DFT results

According to r2SCAN+rVV10, orthorhombic lanthanum yttrium oxide in Pnma has a crystal elongation from the Wulff construction of 1.01, a flatness of the Wulff polyhedron of 1.05, an area-weighted mean surface energy from the Wulff construction of 1.35 J/m2, a formation energy at a particle size of 5 nm of -3.655 eV/atom and an equilibrium crystal shape (ECS) sphericity Ψ of 0.936. According to r²SCAN, CsNa5Hg3 in Cmcm has a crystal elongation from the Wulff construction of 1.02, a flatness of the Wulff polyhedron of 1.02 and a formation energy at a particle size of 5 nm of -0.085 eV/atom.